Simulation summary

| Formula | Space group | Theory | Mixing energy relative to LaBiO₂Te and LaSbO₂Te in the I4mm structure [meV atom⁻¹] |
|---|---|---|---|
| BiLa₂O₄SbTe₂ | Amm2 | HSE06 | -11.85 |